Computed values

| Formula | Symmetry | System | Method | Remark | Result |
|---|---|---|---|---|---|
| Sr<sub>2</sub>TiO(PO<sub>4</sub>)<sub>2</sub> | Cc | hydrogen interstitial defect | DD-RSH-CAM | further charges may be stable | transition level below conduction band (+1/0) 2.27 eV |
| KNaLaNbO<sub>5</sub> | P4/nmm | fluorine substitutional on oxygen, site 8j at 0.02 0.02 0.68 | r²SCAN with HSE06 band edges | further charges may be stable | transition level below conduction band (+1/0) 1.05 eV |
| stannite Cu<sub>2</sub>HgSiTe<sub>4</sub> | - | copper-on-silicon antisite | HSE06 hybrid DFT | further charges may be stable | transition level below conduction band (-1/-2) 0.42 eV |
| monoclinic hafnium oxide | - | tungsten-oxygen pair (W<sub>Hf</sub>–O<sub>i</sub>) | HSE06 hybrid DFT | the host may rearrange around W_Hf–O_i(-3); the host may rearrange around W_Hf–O_i(-4) | transition level below conduction band (-3/-4) 0.07 eV |